Computed values

[r2SCAN] tetragonal sodium copper palladium oxide NaCuPd₂O₄ in P4₂/mmc, no. 131: magnetization M = 0.00 Bohr magnetons per atom
[r2SCAN] trigonal europium zinc arsenide EuZn₂As₂ in P-3m1, no. 164: density = 6.64 g cm⁻³, decomposition energy ΔEd (compound minus competing phases) = -81 meV per atom, E_coh = 3.00 eV/atom, total density of states (TDOS) at EF = 0.09 per eV per atom
[r2SCAN] NbCo2Pt in I4/mmm: theoretical E_gap = 0.00 eV
[PBE] monoclinic lutetium niobium oxide LuNbO₄ in P2/c, no. 13: density = 7.57 g cm⁻³, decomposition energy ΔEd (compound minus competing phases) = 7 meV per atom, E_coh = 7.05 eV/atom
[PBE] tetragonal Mn₂IrPd intermetallic in P4/mmm, no. 123: formation enthalpy = -0.26 eV/atom
[r²SCAN+rVV10] Ca2NBr in R-3m: formation enthalpy = -1.68 eV/atom
[HSEsol] K2Cd2InP3 in Amm2: magnetization M = 0.00 Bohr magnetons per atom
[PBE0] orthorhombic BeP₂O₆ in Ibam, no. 72: theoretical minimum vertical gap between the valence and conduction bands = 8.80 eV, density = 2.54 g cm⁻³, decomposition energy ΔEd (compound minus competing phases) = 27 meV per atom